Calculated properties

Q: What does HSE06 at r2SCAN's lattice give for the sulfur–sulfur complex (S(C)–S(C)) in diamond (C) (charge 0, C2h but nearly D3d symmetry, local vibrational mode: the only one)?
A: The harmonic vibrational wavenumber is 1400 1/cm.

Task: estimate the PBE0-D3(BJ) on r2SCAN+rVV10 geometries result for the reaction Si-N + H2 → Si-H + H-N of one molecule with one Si-N bond in amorphous Si4O5N2 (mean over 3 typical bonds) (remark: barely checked against measurements; a learned potential made the glass; probably about 0.2 eV too low, to judge by coupled cluster on molecules; at some sites the attacked bond doesn't fully break; at some sites a higher saddle may lie on the way).
Answer: TS energy (relative to the isolated molecule and bare glass) 2.55 eV and ΔE‡ relative to the molecule's lowest minimum beside the bond 2.63 eV

Q: What does PW6B95-D3(BJ)//ωB97X-D3(BJ) give for the gas-phase AlH(CH3)2···SiH(CH3)3 adduct formed prior to ligand exchange to AlH2(CH3) and Si(CH3)4 (singlet) (remark: not checked against measurements)?
A: The enthalpy change from the free reactants at 298 K is -36.9 kJ mol⁻¹.

Q: What does rev-vdW-DF2 give for Ni(acac)2 adsorbed on Ni/Si-terminated NiSi(010) (axes b < a < c) (acac: acetylacetonate)?
A: The adsorption-induced change in zero-point energy is -0.08 eV, the q_ads (Bader) is -2.54 e, the adsorption-induced work function change at a coverage of one adsorbate per 1.73 nm² is -0.98 eV and the highest harmonic wavenumber of the adsorbate is 3095 1/cm.

Q: What does r2SCAN ΔSCF give for Bi on Y's site in cubic Y2O3 (Ia-3) (charge +2, on the Y site with 6 O at 2.28 Å, atom: O with 1 Bi at 2.14 Å and 3 Y at 2.32 to 2.42 Å, 2.1 Å from the defect) (remark: such values missed their lab check)?
A: The O 1s core-level shift (CLS) referenced to the ideal bulk crystal is 1.17 eV, the O 1s initial-state CLS vs. defect-free bulk is 1.55 eV and the ΔE_B(O 1s) due to final-state effects (vs. the pristine host) is -0.38 eV.

Q: What does DD-PBE0 on HSE06 geometries give for interstitial Mn in diamond-cubic Ge (Fd-3m) (at the measured lattice, charge +1, spin 2, about C3v symmetry, nucleus: Ge with 4 Ge at 2.43 to 2.44 Å, 5.02 Å from the atom with the most spin, mean of 3 alike) (remark: the isotropic part lacks core polarization)?
A: The isotropic ⁷³Ge hyperfine constant is -1.79 MHz and the anisotropic ⁷³Ge hyperfine coupling constant b (A∥ = a + 2b) is -0.29 MHz.

Task: estimate the PBEsol ΔSCF on r2SCAN+rVV10 geometries result for an N atom (bonded to 2 H and C, and to Hf of the surface; donating an H bond to O) of intact adsorbed aniline on HfO2(-111) (monoclinic, hydroxylated, 2.3 terminal OH + 2.3 bridging OH + 2.3 H2O per nm²) (coverage 0.76 per nm²) (remark: not checked against measurements).
Answer: N 1s binding energy shift relative to N bonded to 2 H and C in gas-phase aniline -0.34 eV

Q: What does r²SCAN give for an O atom (bonded to 2 In and 2 Zn at 2.02 to 2.41 Å) in a-In-Zn-O (cation ratio In:Zn = 1:3) (defect-free, quenched sample 5) (remark: such values missed their lab check; a learned potential made the glass; the sign means little, as η is near 1)?
A: The ¹⁷O NMR quadrupolar coupling parameter C_Q is 2.84 MHz and the EFG asymmetry parameter η is 0.95.

Task: estimate the r2SCAN-D4/SMD//B3LYP-D4 result for H3PO4 attack on a Hf(OH)F2-OHf(OH)3 cluster representing HfO2 with Hf–O bond rupture in aqueous medium (3 further explicit waters, etchant at 1 mol/L, a path on which the metal first binds the new group) (remark: this method missed its lab check; no saddle was found, so a constrained structure stands in for it; in ωB97M-V/SMD it lies below a neighboring minimum, so is no barrier from that side; includes the metal's uptake of water; the metal may hold too few waters; forms with a further bridge, which can be much lower, were left out).
Answer: TS3 free energy vs. free reactants (Hf-O bond rupture, 25 °C) -113.4 kJ mol⁻¹

Q: What does LAK on r2SCAN geometries give for Si3Ge (space group P-4m2) in which In replaces 0.521% of the Si atoms (1.9×10²⁰ cm⁻³) (ordered alloy, periodic array of neutral dopants, site beside 2 Si and 2 Ge, at the undoped r2SCAN lattice, site symmetry mm2, no spin-orbit coupling) (remark: not checked against measurements; another form is close in energy, and other methods may prefer it)?
A: The E_VBM − E_F of the pure host at equal hole concentration with a homogeneous compensating background charge is 0.120 eV.

Q: What does r2SCAN+rVV10 give for lanthanum-doped tetragonal HfO2 (P42/nmc) with a dopant cation fraction of 12.5%, compensating oxygen vacancies at a site fraction of 3.12% and the dopants filling neighboring cation planes one by one along the polar phase's c direction (stress-free, Hf28La4O62 cell) (remark: the tetragonal cell is distorted, and is tetragonal only on average)?
A: The effective coordination number of La is 7.3, the average bond length l_av of La is 2.438 Å, the effective coordination number of Hf is 6.5, the average bond length l_av of Hf is 2.131 Å, the effective coordination number of O is 3.2 and the average bond length l_av of O is 2.146 Å.

Q: What does harmonic transition-state theory on optB88-vdW//rev-vdW-DF2 give for the splitting of surface-bound SiH3SiH2SiH2 into surface-bound SiH2SiH2 and SiH3 on the Si-terminated (210) face of HfSi (b shortest, a longest) (remark: the same calculation in rev-vdW-DF2 missed its lab check on barriers; an adsorbate has partly split; no saddle was found on the path)?
A: The log10 of the forward rate constant in s⁻¹ at 200 °C is 8.5, the log10 of the forward rate constant in s⁻¹ at 300 °C is 9.5 and the log10 of the forward rate constant in s⁻¹ at 400 °C is 10.1.

Task: estimate the RPBE on r2SCAN geometries result for vacancy-mediated silver self-diffusion in Ag (Fm-3m) (self-diffusion) (remark: not checked against measurements).
Answer: migration energy for three-dimensional diffusion 0.54 eV

Task: estimate the HSE06 result for interstitial hydrogen near the interface between amorphous Al2O3 and bixbyite In2O3(001) (0.4 Å into the amorphous Al2O3 from interface 2, bonded to 1 O at charge +1, bonded to 1 In at charge -1, Fermi level at the VBM of bixbyite In2O3, against H2 molecules) (remark: one site in one model; not checked against measurements).
Answer: ΔE_f, charge state +1 -3.46 eV and ΔE_f, charge state -1 4.95 eV

Task: estimate the HSE06 result for a Ga dangling bond (backed by two As and one O) near the interface of Al2O3 on cation-terminated In0.5Ga0.5As(001) (0.5 Å into the In0.5Ga0.5As from interface 2, the lower cation-terminated (001) face of In0.5Ga0.5As against Al2O3, total charge 0, reaction: Ga-Cl + H2O → Ga-OH + HCl) (remark: one path at one site in one model; not checked against measurements).
Answer: energy of the reaction's starting structure, taking the isolated uncharged passivated site plus H2O in vacuum as zero 0.57 eV, ΔE_TS relative to a lone neutral passivated DB and H2O gas 2.27 eV and E_FS relative to isolated neutral passivated site + H2O(g) 2.17 eV

Task: estimate the r²SCAN result for a freestanding 2.98 nm (001) film of TiSi2 (titanium silicide) (Fddd) (with a the shortest axis and c the longest, 14 atomic layers, with 5.1 F atoms/nm² adsorbed in an ordered layer on the top face, 300 K, current along [1-10], by projection on atomic spheres).
Answer: fraction of the ballistic conductance carried by surface states (more than 75% of their weight within 5 Å of the surface) 3 %

Task: estimate the HSE06 on r2SCAN geometries result for an O atom (bonded to 1 In and 3 Zn; 3.28 Å from the defect) at an O vacancy (charge 0; the missing O was bonded to 1 In, 1 Ga and 1 Zn; nearest metals Ga at 1.7 Å, Zn at 1.8 Å, Zn at 2.6 Å, In at 2.9 Å and Ga at 3.7 Å) in amorphous In-Ga-Zn-O (In:Ga:Zn = 2:1:2) (remark: such values missed their lab check; a learned potential made the glass).
Answer: ¹⁷O NMR quadrupolar coupling parameter C_Q -3.00 MHz

Q: What does r2SCAN molecular dynamics give for one impact of a neutral 25 eV Ar atom on clean Si(100) (p(2×2), buckled dimers) (incident at 30° from the normal, on a line that passes 0.69 Å from Si at the top and 1.27 Å from Si 1.4 Å below the top, slab at 0 K, depths below the host's highest atom, negative above it) (remark: one trajectory, not a mean)?
A: The ΔPE at 1.2 fs is 0.00 eV, the ΔPE at 7.1 fs is 0.16 eV, the ΔPE at 13.1 fs is 1.06 eV, the ΔPE at 19.2 fs is 3.75 eV, the ΔPE at 26.3 fs is 9.41 eV and the ΔPE at 37.7 fs is 7.07 eV.

Task: estimate the PBEsol result for ZrO2 (orthorhombic, Pca21, polar) with 6.25% of the anions replaced by Se (stress-free, Zr32O60Se4 cell, uniform polarization reversal with oxygen crossing the cation planes, through Pbcm) (remark: not checked against measurements).
Answer: energy barrier for polarization reversal 68.7 meV per formula unit, energy difference between the reversed and initial states at fixed dopant positions -0.4 meV per formula unit and switched charge density along c divided by two (P_s) 55.8 μC/cm²

Task: estimate the r²SCAN result for B substituted at the Zr position in non-crystalline ZrB2 (mean over sites) (remark: not checked against measurements; a learned potential made the glass; some hops don't start from their lowest state; sites were chosen for an easy hop of the host's atom).
Answer: barrier to jump into a neighbouring Zr vacancy 0.77 eV

Q: What does ωB97X-D3(BJ) give for the reactant complex of the gas-phase protolysis Pt(CH3O)(MeCp)(CH3)2 + CH3OH → Pt(CH3O)2(MeCp)(CH3) + CH4 (singlet)?
A: The Pt–C distance (bond broken in the reaction) is 2.05 Å, the Mayer bond order (MBO) of the Pt–C bond cleaved during the reaction is 0.94, the H–O distance (bond broken in the reaction) is 0.99 Å, the Mayer bond order (MBO) of the H–O bond cleaved during the reaction is 0.89, the Pt–O separation for the bond created by the reaction is 3.45 Å and the Pt-O Mayer bond order (bond formed by the reaction) is 0.06.

Task: estimate the r²SCAN result for an O atom (bonded to 3 In and 1 Ga; 2.95 Å from the defect) at an O vacancy holding two H (charge 0; as two H on metals; the missing O was bonded to 2 In and 1 Ga; nearest metals Ga at 2.0 Å, In at 2.0 Å, In at 2.2 Å, Ga at 3.2 Å and Ga at 3.4 Å) in amorphous In-Ga-Zn-O (In:Ga:Zn = 3:2:1) (remark: not checked against measurements; a learned potential made the glass; with the core hole its sign may differ).
Answer: O 1s binding energy shift in the initial-state approximation, relative to the O mean in the pristine film 0.24 eV and defect-induced initial-state shift in the O 1s binding energy of the same atom 0.22 eV

Q: What does RPBE//rev-vdW-DF2 give for the elementary step SiCl4* → SiCl3* + Cl* on CoSi(100) (Co/Si termination) precovered with 1.9 ethylcyclopentadienyl (EtCp) per nm² (1.56 nm² cell) (remark: any barrier to entering the layer is left out; DFT didn't follow the whole path)?
A: The saddle-point energy with respect to the gaseous reactant is 1.30 eV.

Q: What does HISS give for a Ga vacancy near the SiO2/GaN(1-100) interface (6.3 Å into the GaN from interface 1, at a site bonded to 4 N) (remark: one site in one model; shallow levels aren't counted; the defect moves or rebonds away from this site; a broken-symmetry spin state)?
A: The equilibrium trap charge state with the Fermi level at E_v of GaN is 4 e and the thermodynamically stable charge state at E_F = E_CBM in GaN is -3 e.

Task: estimate the PBEsol result for Al–Sc co-doped polar o-phase Hf0.5Zr0.5O2 (Pca2_1) with Al on 3.12% and Sc on 3.12% of cation sites, compensated by vacancies on 1.56% of O sites (stress-free, one quasi-random Hf15Zr15AlScO63 cell, lowest unconstrained path found for polarization reversal in 32 formula units) (remark: not checked against measurements).
Answer: energy barrier for polarization reversal 33.7 meV per formula unit

Task: estimate the RPBE//r2SCAN+rVV10 result for the etch step F2(g) → F (on a further Ge) + F (on its neighbour Si and the site's own Ge), with the surface's Si-Ge (the named bond) parted (the first reaction of F2 near the Ge-Si back bond of (*Si)2(*SiF)GeF) on Si0.5Ge0.5(100)-(2×1) with one F per dimer atom (near the site: one Si atom starts bonded to Si at 2.35, Ge at 2.39, Ge at 2.40, Ge at 2.40 Å, 1.22 nm² cell) (remark: r2SCAN+rVV10 missed its lab check on barriers; another bond may react more easily; one random arrangement of the alloy).
Answer: activation energy E_a, referenced to the adsorbed state 0.09 eV, transition-state energy relative to the separated reactants 0.27 eV, reverse reaction barrier 4.43 eV and effective activation energy E_a,eff (largest uphill climb from any state to a later one) 0.27 eV

Q: What does HSE06 give for Si_Al near the a-Al2O3/a-SiO2 interface (4.9 Å into the amorphous Al2O3 from interface 2, at a site bonded to 5 O) (remark: one site in one model; includes a wider rearrangement of the stack; involves a charge at which the stack's own anions bond to each other; this method missed its lab check)?
A: The effective electron correlation energy, U_eff, of the defect in charge state +2 is -0.37 eV.

Task: estimate the HSE06 on r2SCAN geometries result for an O atom (bonded to 2 In and 2 Zn; 3.10 Å from the defect) at interstitial H (charge +1; as a hydroxyl; nearest metals Zn at 2.5 Å, Zn at 2.6 Å, Zn at 2.6 Å, Zn at 2.7 Å and Zn at 2.9 Å) in a-In-Zn-O (cation ratio In:Zn = 1:2) (remark: such values missed their lab check; a learned potential made the glass).
Answer: ¹⁷O NMR quadrupolar coupling parameter C_Q 1.50 MHz

Q: What does ωB97M-V/SMD//B3LYP-D4 with 12 explicit outer waters plus a DLPNO-CCSD(T) correction found without them give for the binding of C3H2O4²⁻ to [Rh(H2O)6]³⁺ in water to give [Rh(C3H2O4)(H2O)4]⁺ and 2 H2O (ligand, in any protonation state: malonate) (remark: the same calculation in ωB97M-V/SMD missed its lab check; the method's mean absolute error on like measurements is 2.3 log units)?
A: The lg K for complex formation at 25 °C is 19.4.

Q: What does CCSD(T)//ωB97X-D3(BJ) give for the gas-phase dissociative ionization e⁻ + Ta(NtBu)F → Ta(NtBu)⁺ + F + 2 e⁻ (remark: not checked against measurements; a ground state's spin is unsure)?
A: The E_th (thermochemical, 0 K) is 13.06 eV.

Q: What does transition-state theory with Eckart tunneling on ωB97M-V//ωB97X-D3(BJ) give for HfCl4 + CH3CH(CH3)OH → Hf(CH3CH(CH3)O)Cl3 + HCl (protonolysis, gas phase) (remark: this method missed its lab check on rates)?
A: The decadic logarithm of the reaction rate constant in cm³ per molecule per second at 100 °C in the high-pressure limit is -13.7, the decadic logarithm of the reaction rate constant in cm³ per molecule per second at 200 °C in the high-pressure limit is -13.9, the decadic logarithm of the reaction rate constant in cm³ per molecule per second at 300 °C in the high-pressure limit is -14.0 and the decadic logarithm of the reaction rate constant in cm³ per molecule per second at 400 °C in the high-pressure limit is -14.1.

Task: estimate the PBEsol on r2SCAN geometries result for one impact of a neutral 25 eV Ar atom on TiN(111), with a full layer of O in the places of the next N (incident along the normal, on a line that passes 0.46 Å from O 0.9 Å above the top and 1.34 Å from Ti at the top, slab at 0 K, at the moment of the greatest force on the projectile) (remark: not checked against measurements; one trajectory, not a mean).
Answer: relative potential energy (reference: substrate at rest, projectile far from the surface) 9.14 eV